First-principles data

At the PBE0-D3(BJ)//ωB97X-D3(BJ) level, the gas-phase dissociative ionization e⁻ + SnFCl → SnF⁺ + Cl + 2 e⁻ (remark: not checked against measurements) shows a 0 K thermochemical threshold energy of 11.31 eV. At the r2SCAN level, monoclinic (P21/c) Hf0.5Zr0.5O2 with In on 6.25% of the cation sites and Ta on 6.25% of the cation sites (stress-free, one quasi-random Hf14Zr14In2Ta2O64 cell) (remark: not checked against measurements) shows an energy above the polar orthorhombic phase (Pca2_1) of -48.8 meV per formula unit.